Computed values

| crystal | space group | system | theory | result |
|---|---|---|---|---|
| Ru | P6₃/mmc | decohesion at a (0001) layer of interstitial hydrogen atoms, 5.26 H per nm² or 1 per 3 primitive cells of the plane, neutral cell, cut between atomic planes 2.13 Å apart | r2SCAN | unrelaxed E_sep (opening δ = 0.25 Å) 0.456 J/m2; unrelaxed E_sep (opening δ = 0.45 Å) 1.113 J/m2; unrelaxed E_sep (opening δ = 0.51 Å) 1.322 J/m2; unrelaxed E_sep (opening δ = 0.65 Å) 1.807 J/m2; unrelaxed E_sep (opening δ = 0.9 Å) 2.612 J/m2; unrelaxed E_sep (opening δ = 1.4 Å) 3.797 J/m2 |
| SnO2 | P42/mnm | cleavage on the (101) plane, rutile-type structure, cut between atomic planes 1.03 Å apart, with O outermost on both sides | r2SCAN | unrelaxed E_sep (opening δ = 0.15 Å) 0.203 J/m2; unrelaxed E_sep (opening δ = 0.3 Å) 0.649 J/m2; unrelaxed E_sep (opening δ = 0.45 Å) 1.177 J/m2; unrelaxed E_sep (opening δ = 0.6 Å) 1.698 J/m2; unrelaxed E_sep (opening δ = 0.8 Å) 2.310 J/m2; unrelaxed E_sep (opening δ = 1.05 Å) 2.907 J/m2 |
| Ir | Fm3̄m | decohesion at a (111) layer of interstitial oxygen atoms, 3.91 O per nm² or 1 per 4 primitive cells of the plane, neutral cell, cut between atomic planes 2.22 Å apart | r2SCAN | unrelaxed E_sep (opening δ = 0.25 Å) 0.438 J/m2; unrelaxed E_sep (opening δ = 0.36 Å) 0.759 J/m2; unrelaxed E_sep (opening δ = 0.45 Å) 1.025 J/m2; unrelaxed E_sep (opening δ = 0.65 Å) 1.568 J/m2; unrelaxed E_sep (opening δ = 0.9 Å) 2.102 J/m2; unrelaxed E_sep (opening δ = 1.4 Å) 2.746 J/m2 |
| Cu₃Sn | Pmmn | cleavage fracture on (001) planes, D0a structure, axes b < c < a, cut between atomic planes 1.51 Å apart, with Sn outermost on both sides | r2SCAN | unrelaxed E_sep (opening δ = 1.05 Å) 1.002 J/m2; unrelaxed E_sep (opening δ = 1.4 Å) 1.270 J/m2; unrelaxed E_sep (opening δ = 1.9 Å) 1.476 J/m2; unrelaxed E_sep (opening δ = 2.6 Å) 1.664 J/m2; unrelaxed E_sep (opening δ = 3.6 Å) 1.760 J/m2; unrelaxed cleavage energy at full separation 1.788 J/m2 |
| C | P6₃/mmc | cleavage fracture on (112̄0) planes, graphitic structure, cut between atomic planes 1.23 Å apart | r²SCAN+rVV10 | unrelaxed E_sep (opening δ = 1.05 Å) 10.032 J/m2; unrelaxed E_sep (opening δ = 1.4 Å) 12.123 J/m2; unrelaxed E_sep (opening δ = 1.9 Å) 12.723 J/m2; unrelaxed E_sep (opening δ = 2.6 Å) 12.885 J/m2; unrelaxed E_sep (opening δ = 3.6 Å) 12.978 J/m2; unrelaxed cleavage energy at full separation 13.064 J/m2 |